Computed values

[GGA-PBE] B11 TiCu(001) surface, 5.8 Å film (remark: doubtful: it includes the strain energy of another functional's geometry): surface formation energy = 2.64 J/m2